Compound, Symmetry, Method, Remark, Result, experiment
CeB4O6(OH)2Cl, Cc, r²SCAN+U, -, highest phonon frequency 3654 cm-1; highest longitudinal phonon frequency at gamma 3654 cm-1; mean phonon frequency 734 cm-1; Debye temperature of the mean phonon frequency 1409 K; widest phonon gap 2125 cm-1; zero point energy 136.6 meV/atom, -
ThCr2Si2-type Pd₂LaAs₂, -, r²SCAN, -, highest phonon frequency 232 cm-1; mean phonon frequency 116 cm-1; Debye temperature of the mean phonon frequency 223 K; widest phonon gap 25 cm-1; zero point energy 21.6 meV/atom; isochoric specific heat at 298 K 0.241 J/(g K), "Debye temperature = 261 K (ThCr2Si2 type, collapsed tetragonal, calorimetric)"
Ag2Te2O7, Imma, r²SCAN, "has imaginary modes; may be too low, without LO-TO splitting", highest phonon frequency 782 cm-1, -
ScBiK₂Te₄, P2/m, r²SCAN+rVV10, -, highest phonon frequency 223 cm-1; highest longitudinal phonon frequency at gamma 222 cm-1; mean phonon frequency 104 cm-1; Debye temperature of the mean phonon frequency 199 K; widest phonon gap 0 cm-1; zero point energy 19.3 meV/atom, -
BaTeF₆, Fdd2, r²SCAN, -, highest phonon frequency 628 cm-1; mean phonon frequency 239 cm-1; Debye temperature of the mean phonon frequency 458 K; widest phonon gap 66 cm-1; zero point energy 44.4 meV/atom; isochoric specific heat at 298 K 0.457 J/(g K), -
iron diboride, Pnma, r²SCAN, -, highest phonon frequency 947 cm-1; mean phonon frequency 502 cm-1; Debye temperature of the mean phonon frequency 964 K; widest phonon gap 128 cm-1; zero point energy 93.4 meV/atom; isochoric specific heat at 298 K 0.609 J/(g K), -
AlCuSeS, I2₁2₁2₁, r²SCAN, -, highest phonon frequency 454 cm-1; highest longitudinal phonon frequency at gamma 454 cm-1; mean phonon frequency 218 cm-1; Debye temperature of the mean phonon frequency 419 K; widest phonon gap 51 cm-1; zero point energy 40.6 meV/atom, -
Ga₃Co₂Mn, P4/mmm, r²SCAN, -, highest phonon frequency 284 cm-1; mean phonon frequency 183 cm-1; Debye temperature of the mean phonon frequency 351 K; widest phonon gap 0 cm-1; zero point energy 34.0 meV/atom; isochoric specific heat at 298 K 0.366 J/(g K), -
WMnLa₃O₆S₃, P6₃/m, r²SCAN, "has imaginary modes; may be too low, without LO-TO splitting", highest phonon frequency 770 cm-1, -
Pr2TiO5, Pnma, r²SCAN, -, highest phonon frequency 863 cm-1; highest longitudinal phonon frequency at gamma 863 cm-1; mean phonon frequency 333 cm-1; Debye temperature of the mean phonon frequency 638 K; widest phonon gap 63 cm-1; zero point energy 61.9 meV/atom, -
β-erbium disilicate, -, r²SCAN, -, highest phonon frequency 1158 cm-1; highest longitudinal phonon frequency at gamma 1158 cm-1; mean phonon frequency 448 cm-1; Debye temperature of the mean phonon frequency 860 K; widest phonon gap 161 cm-1; zero point energy 83.4 meV/atom, -
Na2CrH2F8, C2/m, r²SCAN+U, -, highest phonon frequency 3325 cm-1; highest longitudinal phonon frequency at gamma 3320 cm-1; mean phonon frequency 476 cm-1; Debye temperature of the mean phonon frequency 914 K; widest phonon gap 2259 cm-1; zero point energy 88.6 meV/atom, -
PtBa, P6₃/mmc, r²SCAN, -, highest phonon frequency 145 cm-1; mean phonon frequency 78 cm-1; Debye temperature of the mean phonon frequency 150 K; widest phonon gap 0 cm-1; zero point energy 14.6 meV/atom; isochoric specific heat at 298 K 0.148 J/(g K), -
MnMgO₃ ilmenite, -, r²SCAN+U, -, highest phonon frequency 732 cm-1; highest longitudinal phonon frequency at gamma 706 cm-1; mean phonon frequency 428 cm-1; Debye temperature of the mean phonon frequency 820 K; widest phonon gap 6 cm-1; zero point energy 79.5 meV/atom, -
Co₃Se₄O₁₀Cl₂, C2/m, r²SCAN+U, -, highest phonon frequency 906 cm-1; highest longitudinal phonon frequency at gamma 901 cm-1; mean phonon frequency 321 cm-1; Debye temperature of the mean phonon frequency 616 K; widest phonon gap 74 cm-1; zero point energy 59.7 meV/atom, -
TiCr₂Sr₃O₉, C2, r²SCAN+U, -, highest phonon frequency 820 cm-1; mean phonon frequency 334 cm-1; Debye temperature of the mean phonon frequency 640 K; widest phonon gap 28 cm-1; zero point energy 62.0 meV/atom; isochoric specific heat at 298 K 0.529 J/(g K), -
Rh₂MnS₄, Fd3̄m, r²SCAN, -, highest phonon frequency 383 cm-1; mean phonon frequency 248 cm-1; Debye temperature of the mean phonon frequency 476 K; widest phonon gap 7 cm-1; zero point energy 46.2 meV/atom; isochoric specific heat at 298 K 0.394 J/(g K), -
ordered GeSe₀.₅S₀.₅, R3m, r²SCAN+rVV10, -, highest phonon frequency 355 cm-1; highest longitudinal phonon frequency at gamma 355 cm-1; mean phonon frequency 157 cm-1; Debye temperature of the mean phonon frequency 302 K; widest phonon gap 58 cm-1; zero point energy 29.2 meV/atom, -
β-hafnium(IV) fluoride, -, r²SCAN, -, highest phonon frequency 688 cm-1; highest longitudinal phonon frequency at gamma 688 cm-1; mean phonon frequency 298 cm-1; Debye temperature of the mean phonon frequency 571 K; widest phonon gap 72 cm-1; zero point energy 55.3 meV/atom, -
Ti₂FeBa₄O₁₀, Cmce, r²SCAN+U, -, highest phonon frequency 799 cm-1; mean phonon frequency 310 cm-1; Debye temperature of the mean phonon frequency 594 K; widest phonon gap 30 cm-1; zero point energy 57.6 meV/atom; isochoric specific heat at 298 K 0.397 J/(g K), -
ordered HgTe₀.₇₅S₀.₂₅, P4̄m2, r²SCAN+rVV10, "has imaginary modes; may be too low, without LO-TO splitting", highest phonon frequency 237 cm-1, -
Ru₂MgBa₃O₉, P3̄m1, r²SCAN, -, highest phonon frequency 744 cm-1; mean phonon frequency 316 cm-1; Debye temperature of the mean phonon frequency 606 K; widest phonon gap 24 cm-1; zero point energy 58.8 meV/atom; isochoric specific heat at 298 K 0.385 J/(g K), -
Sn₃Se₂S₂, C2/m, r²SCAN+rVV10, -, highest phonon frequency 287 cm-1; mean phonon frequency 149 cm-1; Debye temperature of the mean phonon frequency 286 K; widest phonon gap 0 cm-1; zero point energy 27.8 meV/atom; isochoric specific heat at 298 K 0.286 J/(g K), -
MnIrS3, R-3, r²SCAN, -, highest phonon frequency 391 cm-1; mean phonon frequency 231 cm-1; Debye temperature of the mean phonon frequency 444 K; widest phonon gap 16 cm-1; zero point energy 43.0 meV/atom; isochoric specific heat at 298 K 0.323 J/(g K), -
Sr3Mn2FeO9, P-3m1, r²SCAN+U, "may be too low, without LO-TO splitting", highest phonon frequency 713 cm-1, -
ordered Cs₁.₅Na₀.₅CrO₄, P3̄m1, r²SCAN, -, highest phonon frequency 996 cm-1; highest longitudinal phonon frequency at gamma 996 cm-1; mean phonon frequency 320 cm-1; Debye temperature of the mean phonon frequency 615 K; widest phonon gap 473 cm-1; zero point energy 59.6 meV/atom, -
BaAuF6, P-1, r²SCAN, -, highest phonon frequency 614 cm-1; highest longitudinal phonon frequency at gamma 612 cm-1; mean phonon frequency 243 cm-1; Debye temperature of the mean phonon frequency 466 K; widest phonon gap 88 cm-1; zero point energy 45.2 meV/atom, -
ZnCaSrSbAs, Cmc2₁, r²SCAN+rVV10, -, highest phonon frequency 236 cm-1; highest longitudinal phonon frequency at gamma 236 cm-1; mean phonon frequency 133 cm-1; Debye temperature of the mean phonon frequency 255 K; widest phonon gap 0 cm-1; zero point energy 24.7 meV/atom, -
NbInBa₄O₈, Cmmm, r²SCAN, -, highest phonon frequency 770 cm-1; mean phonon frequency 258 cm-1; Debye temperature of the mean phonon frequency 496 K; widest phonon gap 54 cm-1; zero point energy 48.0 meV/atom; isochoric specific heat at 298 K 0.337 J/(g K), -
CrInO₃, R3̄, r²SCAN+U, -, highest phonon frequency 663 cm-1; mean phonon frequency 374 cm-1; Debye temperature of the mean phonon frequency 718 K; widest phonon gap 26 cm-1; zero point energy 69.6 meV/atom; isochoric specific heat at 298 K 0.436 J/(g K), -
LaSi3N5, P212121, r²SCAN, -, highest phonon frequency 1218 cm-1; highest longitudinal phonon frequency at gamma 1218 cm-1; mean phonon frequency 536 cm-1; Debye temperature of the mean phonon frequency 1029 K; widest phonon gap 30 cm-1; zero point energy 99.7 meV/atom, -
Zn₂Sr₂Sb₂O, P6₃/mmc, r²SCAN, -, highest phonon frequency 560 cm-1; mean phonon frequency 152 cm-1; Debye temperature of the mean phonon frequency 291 K; widest phonon gap 170 cm-1; zero point energy 28.2 meV/atom; isochoric specific heat at 298 K 0.292 J/(g K), -